According to r2SCAN, LaRuSb (space group P4/nmm) has a theoretical density of 8.10 g/cm^3, an atomisation energy per atom of 5.05 eV per atom and a density of states at the Fermi level of 0.39 per eV per atom. At the r2SCAN+rVV10 level, Cs3TeI (space group P21/m) shows a theoretical density of 3.89 g/cm^3, a formation energy ΔE$_{cp}$ relative to the most competing phases of 59 meV per atom and an atomisation energy per atom of 2.67 eV per atom. According to r2SCAN, UNpO6 (space group Fmmm) has a theoretical density of 6.55 g/cm^3, a formation energy ΔE$_{cp}$ relative to the most competing phases of -1 meV per atom and an atomisation energy per atom of 6.46 eV per atom. According to r2SCAN+rVV10, Mg$_2$Te$_3$Tl$_2$ (space group R$\bar{3}$m) has a theoretical density of 6.59 g/cm^3, an atomisation energy per atom of 2.94 eV per atom and a density of states at the Fermi level of 0.035 per eV per atom.